| Crystal | Case | Method | Remark | Result |
|---|---|---|---|---|
| a-In-Ga-O (cation ratio In:Ga = 1:1) | O atom (bonded to 2 In and 1 Ga; 3.53 Å from the defect) at interstitial H (charge -1; as a hydroxyl; nearest metals In at 2.5 Å, In at 2.5 Å, In at 2.6 Å, In at 2.8 Å and Ga at 3.0 Å) | LAK on r2SCAN geometries | such values missed their lab check; a learned potential made the glass; metals trap two of the electrons, and in HSE06 such forms are almost never as stable as charge +1; includes a lasting rearrangement of the glass | quadrupole coupling C_Q of ¹⁷O 5.34 MHz |
| amorphous Ga-Zn oxide (Ga:Zn = 2:1) | O atom (bonded to 2 Ga and 1 Zn at 1.84 to 2.04 Å), defect-free, quenched sample 8 | HSE06 on r2SCAN geometries | such values missed their lab check; a learned potential made the glass | quadrupole coupling C_Q of ¹⁷O 5.46 MHz |
| a-Ga-Zn-O (cation ratio Ga:Zn = 1:1) | O atom (bonded to 1 Ga and 3 Zn; 2.83 Å from the defect) at an O vacancy holding two H (charge +2; as one H on metal and a hydroxyl; the missing O was bonded to 2 Ga and 1 Zn; nearest metals Ga at 1.5 Å, Zn at 2.4 Å, Ga at 2.5 Å, Zn at 3.1 Å and Zn at 3.3 Å) | HSE06 on r2SCAN geometries | such values missed their lab check; a learned potential made the glass; the sign means little, as η is near 1 | quadrupole coupling C_Q of ¹⁷O -2.27 MHz |
| amorphous multicomponent oxide with In, Ga and Zn cations in a mole ratio of 2:1:1 | O atom (bonded to 2 In and 2 Zn; 2.81 Å from the defect) at interstitial H (charge +1; as a hydroxyl; nearest metals Zn at 2.5 Å, In at 2.6 Å, Zn at 2.7 Å, Ga at 2.9 Å and Zn at 2.9 Å) | r²SCAN | such values missed their lab check; a learned potential made the glass; includes a lasting rearrangement of the glass | quadrupole coupling C_Q of ¹⁷O 2.91 MHz; field-gradient asymmetry η 0.81 |